DFT results

trigonal KYMg<sub>2</sub>S<sub>4</sub> (#164) by HSE06 => calculated band gap E<sub>g</sub> 3.58 eV